First-principles data

DFT-r2SCAN run on tetragonal InGaTe₂ (I4/mcm, tetragonal), at 4 GPa, started as I4/mcm finished: H − H(I222) = -56.58 meV/atom